First-principles data

- tetragonal SrSnO3 (I4/mcm), 6 GPa: LMBJ theoretical band gap 4.05 eV; vs measured: SrSnO3 (Pnma): optical gap 3.88 eV (298 K, direct allowed, undoped sample, UV-visible absorption)
- Zr4SSe6Te (P3m1): rVV10 (remark: without LO-TO splitting) highest zone-center phonon frequency 289 cm-1
- ZnY2GeN4 (I-42m): N12 bulk modulus 126 GPa
- TaV2C2 (R-3m): PET-MAD-S 1.6 (machine-learned potential) lowest optical phonon at the zone centre (negative if imaginary) 162.2 cm⁻¹
- Ru5Pt4 (I4/mmm), uniaxial strain ε = +3% along [110]: PBEsol+DMFT largest lasting moment of a d shell in the paramagnet 0.165 μB, largest instantaneous moment of a d shell 1.603 μB, mass enhancement of the quasiparticles 1.178
- Zr5Cu2Al (I4/mmm): LDA (VWN) density of states within about 0.2 eV of the Fermi level 0.805 states/eV per atom
- Sr4Pd8Bi3Sb (Fmm2): HSEsol volume 23.7 Å³/atom
- Ni4CoAl5 (P4/mmm): PET-OMat-S (machine-learned potential) lowest optical phonon at the zone centre (negative if imaginary) 97.79 cm⁻¹
- HfNb2WO10 (P4), 10 GPa: PBEsol onset of strong absorption (10 per μm) 3.567 eV, reflectance at 589 nm 20.21 %, refractive index at 589 nm 2.634, extinction coefficient at 589 nm 0.002, refractive index at 193 nm 1.984, extinction coefficient at 193 nm 1.212
- Hf2Zr2NbS10 (P3m1), under biaxial strain of -0.5% in the (0001) plane: rev-vdW-DF2 density of states within about 0.4 eV of the Fermi level 0.210 states/eV per atom, energy relative to the unstrained cell 0.552 meV/atom, mean in-plane stress, positive in tension -0.834 GPa
- Ca7Bi3O2 (I4/mmm), under biaxial strain of +2.4% in the (001) plane: LDA density of states within about 0.4 eV of the Fermi level 0.523 states/eV per atom
- AgInSeTe (R3m): r2SCAN volume 31.3 Å³/atom
- TiNiPtAl (F-43m): SevenNet-0 (machine-learned potential) (remark: doubtful: it relaxed to a cell whose proportions differ from the given one's by over 8%) lowest optical phonon at the zone centre (negative if imaginary) -35.32 cm⁻¹
- Ga3In4As4Sb3 (R3m): r2SCAN lattice constant a 4.330 Å, lattice constant c 74.17 Å, density 5.517 g/cm³, mean distance to the nearest neighbour 2.568 Å, shortest distance from Sb to its first shell of neighbours 2.653 Å, longest distance from Sb to its first shell of neighbours 2.838 Å
- CoAuCuBi3 (P-3m1), 6 GPa: PET-MAD-S 1.6 (machine-learned potential) volume 20.4 Å³/atom
- tetragonal CHN, 2 GPa: HSE06+D3 change in volume -17.72 %